Calculated properties

| formula | symmetry | system | measured | functional | result |
|---|---|---|---|---|---|
| NaAlGe | Pnma | - | - | HSEsol | enthalpy of formation -0.2 eV atom⁻¹ |
| InS (indium(II) sulfide) | I4/mmm | - | InS (Pnnm): formation enthalpy = -133.9 kJ/mol (298 K) | r²SCAN+rVV10 | enthalpy of formation -0.7 eV atom⁻¹ |
| Cu2CoScO5 | Pc | - | - | r²SCAN+U | enthalpy of formation -1.7 eV atom⁻¹ |
| Ge3Si | R-3m | - | - | r2SCAN meta-GGA | cell volume per atom 22 A^3/atom |
| SrMgZr2N4 | R-3m | - | - | r2SCAN meta-GGA | theoretical density 5.61 g/cm^3; E_compound − E_competing phases 28 meV per atom; cohesion energy 5.81 eV atom⁻¹ |
| BaAl2O3(TeO3) | P-1 | - | - | r2SCAN meta-GGA | cell volume per atom 16 A^3/atom |
| In3MoO6 | R3 | start: HSE06 | - | G0W0@HSE06 | G₀W₀(HSE06) fundamental gap 1.61 eV; smallest direct QP gap between same-spin bands from one-shot GW on HSE06 1.65 eV; CBM spin splitting ΔE_CBM (G₀W₀/HSE06) 0.00 eV; VBM spin splitting (G0W0, HSE06 starting point) 0.00 eV |
| MgAlAsTe | P3m1 | - | - | r²SCAN+rVV10 | enthalpy of formation -0.6 eV atom⁻¹ |